compound	space group	case	theory	result
trititanium tetranitride (Ti3N4)	Pm-3m, no. 221	-	r2SCAN+rVV10	formation energy -1.49 eV/atom
Al2GaO6Sc	P2_1/m, no. 11	-	HSE06	calculated band gap 5.73 eV
Li2MgS4Si	Pnma, no. 62	-	HSE06	calculated band gap 4.46 eV
SnTi2	P6_3/mmc, no. 194	-	r2SCAN	shear modulus 67 GPa; Young's modulus 169 GPa
Hf2O6Zr (11-3) surface	P2_1/c, no. 14	against: InP	HSE06, as a correction to r2SCAN	ionisation energy by HSE06 7.89 eV; electron affinity by HSE06 2.45 eV
Ge5P6Sn2Zn3	I-43m, no. 217	-	r2SCAN+rVV10	density 4.68 g/cm³; energy above competing phases 16 meV/atom; cohesive energy 3.54 eV/atom
AlLi3O4Sr	P-1, no. 2	-	HSE06	calculated band gap 6.28 eV
AgCsS3Zr	Cmcm, no. 63	-	r2SCAN+rVV10	bulk modulus 43 GPa